crystal & symmetry & case & theory & remark & result \\
\hline
Al3Ru2 & I4/mmm, tetragonal & bound C–vacancy pair, with the vacancy on the Al site,, the lowest of the inequivalent Al sites, C next to 4 Ru and 1 Al & PBEsol on rescaled r²SCAN geometries & not checked against measurements & binding energy of interstitial C to the vacancy (positive if they attract, without zero-point energy) 2.26 eV; binding energy of interstitial C to the vacancy (positive if they attract, with zero-point energy from r2SCAN) 2.27 eV \\
V2N & P-31m & C trapped at a vacancy of N, the lowest of the inequivalent N sites, C next to 6 V & DFT (r2SCAN) & not checked against measurements; the lowest interstitial has a host atom off its site, which may take a high barrier to reach; in the undisturbed crystal it would dissolve less, bind to vacancies more strongly and perhaps move faster & binding energy of interstitial C to the vacancy (positive if they attract, without zero-point energy) 2.22 eV; binding energy of interstitial C to the vacancy (positive if they attract, with zero-point energy) 2.22 eV \\
hafnium diboride & P6/mmm, hexagonal & bound C–vacancy pair, with the vacancy on the B site,, C next to 3 B & r²SCAN+rVV10 on rescaled r²SCAN geometries & not checked against measurements & binding energy of interstitial C to the vacancy (positive if they attract, without zero-point energy) 6.25 eV; binding energy of interstitial C to the vacancy (positive if they attract, with zero-point energy from r2SCAN) 6.30 eV \\
Ta5N6 & P63/mcm, hexagonal & bound C–vacancy pair, with the vacancy on the N site,, C next to 5 Ta and 1 N & r²SCAN+rVV10 on rescaled r²SCAN geometries & not checked against measurements; the real crystal is probably full of vacancies, unlike this ideal one & binding energy of interstitial C to the vacancy (positive if they attract, without zero-point energy) 5.35 eV; binding energy of interstitial C to the vacancy (positive if they attract, with zero-point energy from r2SCAN) 5.36 eV \\